DFT results

Within HSE06@PBE, a sheet of trigonal BAs (boron monoarsenide) [P3m1] (1-layer slab) is found to have an ionization energy of 5.12 eV.
monoclinic SnGe2N4 [P2_1/m] was studied in DFT-LDA, where its formation energy equals -0.28 eV/atom.